When a neutral Hf interstitial in HfZr2 (space group P6/mmm) (36-atom cell, Zr-rich) is calculated with MACE-MPA-0 (machine-learned potential), the ΔEf is 4.02 eV.